According to r²SCAN, tetragonal Sr$_3$Ca$_{12}$Ag [P4/mmm] has a Ca–Ag nearest-neighbor distance of 3.50 Å, a closest Ca–Ca contact distance of 3.50 Å and a Sr–Ca nearest-neighbor distance of 3.99 Å.
At the r2SCAN+rVV10 shifted to the HSE06 gap level, Cs2LiInSb2 [Ibam] shows a long-wavelength refractive index of 2.86, a high-frequency dielectric constant of 8.18, a n(589 nm) of 3.50, a long-wavelength Δn of 0.275, a birefringence at 589 nm of 0.421 and a photon energy hν at the 1 per micron onset of direct absorption of 1.66 eV.
According to r²SCAN, monoclinic Cu$_2$P$_7$ [C2/m] has a C46 of -8.1 GPa.
According to r2SCAN+rVV10, monoclinic Ag$_2$AuAsTe$_4$ [P2/m] has a C11 of 64.6 GPa, a C12 of 36.2 GPa, a C13 of 36.9 GPa, a C22 of 114 GPa, a C23 of 45.0 GPa and a C33 of 68.7 GPa.
According to r²SCAN, monoclinic VPd$_2$Pt [P2$_1$/m] has a V 3d orbital occupancy per atom of 3.7, a band center ε_3d − E$_F$ of occupied V states of -2.43 eV, a Pd 4d orbital occupancy per atom of 9.3, a band center ε_4d − E$_F$ of occupied Pd states of -3.18 eV, a Pt 5d orbital occupancy per atom of 8.9 and a band center ε_5d − E$_F$ of occupied Pt states of -3.94 eV.
According to r²SCAN, monoclinic Ce$_5$ZrN$_6$ [C2/m] has a total magnetic moment per atom of 0.3 Bohr magnetons per atom.
According to r2SCAN+U, Ce6OsBr10 [P-1] has a ΔE$_{hull}$ of 0.0 meV per atom and a mass per unit volume of 4.95 g cm⁻³.
At the r2SCAN+U level, PbUCl6 [P-31c] shows a saturation magnetisation μ_0M_s of 0.092 T.
At the r2SCAN+rVV10 level, C24H18Cl2N2PdS2 [P-1] shows an E(VB) − E(VB−1) of 0.22 eV.
At the r2SCAN+rVV10 level, CsLi2BaBr5 [P4/mmm] shows a cell volume per atom of 31 Å^3/atom.
At the r²SCAN level, orthorhombic indium orthoniobate [Cmcm] shows a C44 of 51.3 GPa, a C55 of 37.5 GPa and a C66 of 27.1 GPa.
At the r²SCAN level, cubic Nb$_6$VSn [Pm$\bar{3}$] shows an unscreened Drude plasma frequency ħω_p of 2.74 eV, a lowest plasmon excitation energy of 19.68 eV, a Q$_{LSP}$ (−ε′/ε″) at 633 nm of 0.23, an absorptance averaged over the solar spectrum in the opaque limit of 34 %, a visible transmittance T$_{vis}$ at a film thickness of 10 nm of 16 % and an absorptive part ε$_2$ of the interband dielectric function averaged from 800 to 2500 nm of 69.
At the r2SCAN+U level, monoclinic Ca$_6$AlCr$_3$Si$_6$O$_{24}$ [C2/c] shows an average electron effective mass of 34.00 m_0.
At the r2SCAN+rVV10 level, La3FeBr3 [P21/m] shows a formation enthalpy of -1.3 eV atom⁻¹.
At the HSE06 level, BaCaSc2F10 [I4/mmm] shows a calculated E$_{gap}$ of 8.6 eV.
According to r2SCAN+rVV10, C13H12N4O7 [P-1] has a C 2p orbital occupancy per atom of 2.6, a centre of gravity of the occupied C 2p states with respect to the top of the valence band of -5.22 eV, a H 1s orbital occupancy per atom of 0.6, a centre of gravity of the occupied H 1s states with respect to the top of the valence band of -6.22 eV, an O 2p orbital occupancy per atom of 4.5 and a centre of gravity of the occupied O 2p states with respect to the top of the valence band of -3.81 eV.
According to r2SCAN+U+rVV10, CsAgMoBr6 [C2] has a Mo–Br nearest-neighbor distance of 2.59 Å, an Ag–Br nearest-neighbor distance of 2.63 Å and a Cs–Br nearest-neighbor distance of 3.54 Å.
At the r2SCAN+U level, monoclinic CuFeCm$_2$O$_6$ [P2$_1$/c] shows an opposite-spin valence band edge below the VBM of 0.19 eV and a width of the fully spin-polarized energy window above the CBM of 1.57 eV.
According to r²SCAN, CaPdO3 [R-3] has an effective mass of conduction electrons within the a–b plane of 3.8 m_0 and an electron m* (∥ c) of 16 m_0.
At the r²SCAN level, triclinic ScTaNb$_4$ [P$\bar{1}$] shows an abs. cross section per particle volume (small sphere in water, 400–700 nm) of 15 μm²/μm³ and an abs. cross section per particle volume (small sphere in water, 700–1350 nm) of 3.3 μm²/μm³.
At the r²SCAN level, tetragonal Y$_2$AuO$_2$ [I4/mmm] shows a density of states at the Fermi energy including spin-orbit interaction of 0.17 per eV per atom.
According to r2SCAN+rVV10, tetragonal CuInAt$_4$ [I$\bar{4}$] has a conduction-band density-of-states effective mass of 0.19 m_0, a 300 K effective density of conduction-band states N$_C$ of 2.1e+18 cm^-3, an energy separation between the two lowest conduction bands of 1.97 eV, a hole effective mass m$_p$* of 1.3 m_0, a m$_{dh}$* of 1.8 m_0 and an effective density of states for holes at T = 300 K of 6e+19 cm^-3.
According to r²SCAN, trigonal KSrCuF$_6$ [P312] has a conduction-band density-of-states effective mass of 49 m_0, a 300 K effective density of conduction-band states N$_C$ of 8.6e+21 cm^-3, a gap to the next-higher conduction band in the same spin channel of 0.00 eV, a m$_{dh}$* of 40 m_0, an effective density of states for holes at T = 300 K of 6.4e+21 cm^-3 and a valence-band separation E$_{v1}$ − E$_{v2}$ within the VBM spin channel of 0.00 eV.
According to r²SCAN, monoclinic K$_3$H$_5$P$_4$O$_{14}$ [C2/c] has a hydrostatic pressure coefficient of the energy gap of 137 meV/GPa, a calculated V(dE_g/dV) of -3.21 eV, a calculated change in the smallest direct energy gap per unit volumetric strain of -3.46 eV and a hydrostatic bulk modulus of 23.5 GPa.